Simulation summary

With GAM, we obtain for Sc2AlN3 (I4/mmm) (+2.25% uniaxial strain along [001]) a strain energy E_s of 3.720 meV/atom and a tension-positive uniaxial stress of 4.998 GPa.

With PBEsol, we obtain for Sc2PbTiO6 (R3) (+3.6% biaxial strain in the (0001) plane, other dimensions held) a strain energy E_s of 37.31 meV/atom and an avg. in-plane stress (+ = tension) of 12.54 GPa.

Calculations on tetragonal CsRbK4Te2H2 (No. 139) (uniaxially strained by -1.5% along [110]) with LDA yield a strain energy E_s of 0.739 meV/atom and a tension-positive uniaxial stress of -0.510 GPa.

Calculations on cubic Sc3FeO (No. 221) (-1.5% equibiaxial strain in (111)) with PET-OMat-S (machine-learned potential) yield a strain energy E_s of 5.247 meV/atom and an avg. in-plane stress (+ = tension) of -3.192 GPa.